Computed values

DD-RSH-CAM gives eitelite Na2MgC2O6 a calculated smallest direct gap of 10.05 eV. r2SCAN gives CuAl3P2Se2 in P-4m2 (remark: without LO-TO splitting) an ω_max(Γ) of 454 cm⁻¹.